Calculated properties

compound & system & functional & remark & lowest single-step vacancy migration energy, charge state +2 [eV] \\
\hline
oxygen vacancy (V_O) in amorphous indium gallium oxide with In:Ga = 2:1 & mean over 4 sites with 3 In + 1 Ga around the O site & hybrid DFT (HSE06) & a learned potential made the glass; not checked against measurements & 0.49 \\